First-principles data

Calculations on the band of the Si-O stretch of OH bonded to Hf and Si (mixed with the torsion of OH bonded to Si; 2 modes per cell) at the reacting site before the step Hf-O-H* + Hf(NMe2)4 → Hf-O-Hf(NMe2)3* + HNMe2 (earlier: HfCl4 binds at O-H and loses Cl as HCl, then H2O replaces the grafted group's Cl with OH, releasing HCl (three times)) on α-cristobalite SiO2(101) surface with 4.9 single silanol groups per nm² (slab model with a cell area of 1.6 nm²) with r2SCAN+rVV10 (remark: such values missed their lab check in r2SCAN+rVV10) yield a harmonic wavenumber of the band's lowest mode of 839 cm-1, a harmonic wavenumber of the band's highest mode of 857 cm-1, a harmonic wavenumber (as seen by a field normal to the surface) of 856 cm-1 and a harmonic wavenumber (as seen by a field parallel to the surface) of 842 cm-1.